Calculations on BaTi2O5 in Pnma, No. 62 (uniaxially strained by -0.8% along [010]) with PBEsol yield a mean electron effective mass of 1.72 m_e. Calculations on Ca2MnSbO6 in C2/m, No. 12 (+1.2% shear, axes [001] and [010]) with r2SCAN (remark: not the ground state) yield a mean electron effective mass of 1.20 m_e. Calculations on Cu2AlGaSSe3 in P1, No. 1 with HSE06 yield a mean electron effective mass of 0.16 m_e. With LDA, we obtain for ScAl3N4 in R3m, No. 160 (under biaxial strain of -2.25% in the (11-20) plane) a mean electron effective mass of 0.91 m_e. With TASK, we obtain for C8O4Se2 in Pca2_1, No. 29 a mean electron effective mass of 3.39 m_e. Calculations on lithium niobate-type ZnGeO3 with r2SCAN yield a mean electron effective mass of 0.25 m_e. With r2SCAN, we obtain for beta-Ga2Se3 in Cc (+3.6% shear strain between [100] and [010]) a mean electron effective mass of 0.18 m_e. With LAK, we obtain for Sr3MgFe2O9 in P-3m1, No. 164 (under biaxial strain of -4.5% in the (0001) plane) a mean electron effective mass of 0.63 m_e. Calculations on AgAlS2 in R3m, No. 160 with r2SCAN yield a mean electron effective mass of 0.21 m_e. Calculations on 2H-BaNiO3 with r2SCAN yield a mean electron effective mass of 1.48 m_e. With r²SCAN+D3(BJ), we obtain for O1-NiO2 in P-3m1 a mean electron effective mass of 0.84 m_e. With r2SCAN, we obtain for RbLa2TlSe4 in P-6m2 a mean electron effective mass of 0.97 m_e. With PBEsol, we obtain for alpha-Al4SiC4 (at 4.5 GPa) a mean electron effective mass of 0.32 m_e. With r²SCAN+D3(BJ), we obtain for N3Br in Cmc21 (at 4 GPa) a mean electron effective mass of 1.34 m_e. With PBEsol, we obtain for BeCd2Te2Se in Cm, No. 8 a mean electron effective mass of 0.10 m_e. Calculations on C6H10Br2HgN2S4 in P-1, No. 2 (at 6 GPa) with rVV10 yield a mean electron effective mass of 1.49 m_e. Calculations on MgMn4SeTe4 in R3m, No. 160 with r2SCAN yield a mean electron effective mass of 3.42 m_e. With LDA, we obtain for GeBi2Sb2Te7 in P-3m1, No. 164 a mean electron effective mass of 0.11 m_e. With GFN1-xTB (tight binding), we obtain for 21R-SiC in R3m a mean electron effective mass of 0.59 m_e. As measured, SiC (alpha, wurtzite, P63mc) has an electron mass of 0.6 m_e (300 K). Calculations on PbSnO3 in P4mm, No. 99 with rSCAN yield a mean electron effective mass of 0.28 m_e. With PBEsol, we obtain for wolframite-type MgWO4 in P2/c a mean electron effective mass of 2.27 m_e. With PBEsol, we obtain for Sr2P2O2Se3 in C2/m, No. 12 (remark: doubtful) a mean electron effective mass of 0.28 m_e. With LDA, we obtain for Na2ScAsSe2S2 in P2/m a mean electron effective mass of 0.25 m_e. With TPSS, we obtain for Ga8P7Sb in I-42m, No. 121 (under biaxial strain of -0.8% in the (001) plane) a mean electron effective mass of 0.35 m_e. Calculations on C2MgN2Se2 in P2_1/c, No. 14 with LDA yield a mean electron effective mass of 1.11 m_e. Calculations on Ba4BiTe2I in I4/mmm, No. 139 with mBEEF yield a mean electron effective mass of 0.39 m_e. Calculations on C6H4Br2O2S in Pc, No. 7 with HSE06+D3(BJ) yield a mean electron effective mass of 0.97 m_e. With TPSS, we obtain for Pb3Sn3SSe5 in P3m1, No. 156 (remark: doubtful: the gap is so narrow that the bands may be inverted) a mean electron effective mass of 0.16 m_e. Calculations on Al7P4Sb3 in R3 (-3% biaxial strain in the (11-20) plane) with HSE06 yield a mean electron effective mass of 0.31 m_e. Calculations on C11H15CuCl2N2O2 in P1, No. 1 with rVV10 (remark: doubtful: the cell isn't fully relaxed) yield a mean electron effective mass of 5.73 m_e. With LDA, we obtain for Cd3MnS3Se in Amm2 a mean electron effective mass of 0.09 m_e. With AM05+U, we obtain for LiMgBN2 in I-4m2, No. 119 a mean electron effective mass of 0.49 m_e.